DFT results

crystal & symmetry & functional & remark & formation energy referenced to the Pm$\bar{3}$m phases of VRu and VCo [meV/atom] \\
\hline
V2CoRu & P4/mmm & r2SCAN+rVV10 & doubtful: the cells may be in different spin or electronic states, so their differences needn't come from the stated change & -15.99 \\